{"compound": "ScCoFeGe2", "space_group": "I-4m2", "method": "HSE", "elastic stiffness c33 [GPa]": 264.5, "elastic stiffness c44 [GPa]": 62.09, "Poisson's ratio (Voigt–Reuss–Hill average)": 0.288, "longitudinal wave speed c_L in a polycrystal [km s⁻¹]": 6.039, "speed of sound (shear waves, polycrystal) [km s⁻¹]": 3.298, "θ_D from elastic constants [K]": 448.3}
{"compound": "tetragonal Al4NiSn", "space_group": "P4/mmm", "method": "GGA-PBEsol", "elastic stiffness c33 [GPa]": 146.8, "elastic stiffness c44 [GPa]": 30.87, "Poisson's ratio (Voigt–Reuss–Hill average)": 0.315, "longitudinal wave speed c_L in a polycrystal [km s⁻¹]": 5.573, "speed of sound (shear waves, polycrystal) [km s⁻¹]": 2.899, "θ_D from elastic constants [K]": 366.5}
{"compound": "trigonal RuTaW4", "space_group": "P-3m1", "method": "GGA-PBEsol", "elastic stiffness c33 [GPa]": 493.0, "elastic stiffness c44 [GPa]": 132.4, "polarization-averaged intraband plasma energy [eV]": 4.767, "in-plane Drude plasma frequency [eV]": 4.432, "intraband plasma frequency ω_p (E ∥ c) [eV]": 5.376, "ρ_0λ averaged over transport directions [10⁻¹⁶ Ω m²]": 9.640}
{"compound": "CaScCo2Pb2", "space_group": "P-3m1", "method": "HSE", "elastic stiffness c33 [GPa]": 88.91, "elastic stiffness c44 [GPa]": 34.66, "Poisson's ratio (Voigt–Reuss–Hill average)": 0.263, "longitudinal wave speed c_L in a polycrystal [km s⁻¹]": 3.826, "speed of sound (shear waves, polycrystal) [km s⁻¹]": 2.169, "θ_D from elastic constants [K]": 261.0}
{"compound": "rhombohedral CoIr3Ti2", "space_group": "R-3m", "method": "GGA-PBEsol", "elastic stiffness c33 [GPa]": 451.2, "elastic stiffness c44 [GPa]": 103.1, "Poisson's ratio (Voigt–Reuss–Hill average)": 0.295, "longitudinal wave speed c_L in a polycrystal [km s⁻¹]": 5.566, "speed of sound (shear waves, polycrystal) [km s⁻¹]": 3.001, "θ_D from elastic constants [K]": 408.9}
{"compound": "tetragonal Hf4Pd", "space_group": "I4/mmm", "method": "GGA-PBEsol", "elastic stiffness c33 [GPa]": 131.4, "elastic stiffness c44 [GPa]": 75.74, "Poisson's ratio (Voigt–Reuss–Hill average)": 0.329, "longitudinal wave speed c_L in a polycrystal [km s⁻¹]": 3.695, "speed of sound (shear waves, polycrystal) [km s⁻¹]": 1.867, "θ_D from elastic constants [K]": 229.7}
{"compound": "trigonal As2BiSc3", "space_group": "P-3m1", "method": "r²SCAN", "elastic stiffness c33 [GPa]": 130.3, "elastic stiffness c44 [GPa]": 61.16, "Poisson's ratio (Voigt–Reuss–Hill average)": 0.258, "longitudinal wave speed c_L in a polycrystal [km s⁻¹]": 4.871, "speed of sound (shear waves, polycrystal) [km s⁻¹]": 2.780, "θ_D from elastic constants [K]": 325.8}
{"compound": "tetragonal sodium tellurate(VI) (Na2TeO4)", "space_group": "I-42m", "method": "LDA", "elastic stiffness c33 [GPa]": 20.12, "elastic stiffness c44 [GPa]": 3.37, "Poisson's ratio (Voigt–Reuss–Hill average)": 0.409, "longitudinal wave speed c_L in a polycrystal [km s⁻¹]": 3.132, "speed of sound (shear waves, polycrystal) [km s⁻¹]": 1.229, "θ_D from elastic constants [K]": 158.8}
{"compound": "tetragonal MoNV2", "space_group": "P4/nmm", "method": "GGA-PBEsol", "elastic stiffness c33 [GPa]": 436.9, "elastic stiffness c44 [GPa]": 70.19, "Poisson's ratio (Voigt–Reuss–Hill average)": 0.322, "longitudinal wave speed c_L in a polycrystal [km s⁻¹]": 7.344, "speed of sound (shear waves, polycrystal) [km s⁻¹]": 3.764, "θ_D from elastic constants [K]": 558.1}
{"compound": "tetragonal Ba2CdO6W", "space_group": "I4/m", "method": "LDA", "elastic stiffness c33 [GPa]": 227.9, "elastic stiffness c44 [GPa]": 27.80, "Poisson's ratio (Voigt–Reuss–Hill average)": 0.365, "longitudinal wave speed c_L in a polycrystal [km s⁻¹]": 5.075, "speed of sound (shear waves, polycrystal) [km s⁻¹]": 2.342, "θ_D from elastic constants [K]": 326.2}
{"compound": "rhombohedral BiGa2LaO6", "space_group": "R3", "method": "CAM-B3LYP+SOC", "elastic stiffness c33 [GPa]": 221.5, "elastic stiffness c44 [GPa]": 60.32, "Poisson's ratio (Voigt–Reuss–Hill average)": 0.293, "longitudinal wave speed c_L in a polycrystal [km s⁻¹]": 5.424, "speed of sound (shear waves, polycrystal) [km s⁻¹]": 2.935, "θ_D from elastic constants [K]": 426.3}
{"compound": "tetragonal MgNbPt2", "space_group": "P4/mmm", "method": "LDA", "elastic stiffness c33 [GPa]": 262.0, "elastic stiffness c44 [GPa]": 126.7, "Poisson's ratio (Voigt–Reuss–Hill average)": 0.274, "longitudinal wave speed c_L in a polycrystal [km s⁻¹]": 4.866, "speed of sound (shear waves, polycrystal) [km s⁻¹]": 2.715, "θ_D from elastic constants [K]": 363.1}